Calculated properties

compound & symmetry & system & functional & maximum distance from V to its first-shell neighbors [Å] & volumetric strain [%] \\
\hline
monoclinic Ta₃VO₁₀ & Pm, No. 6 & at 5 GPa & r²SCAN & 1.738 & -2.384 \\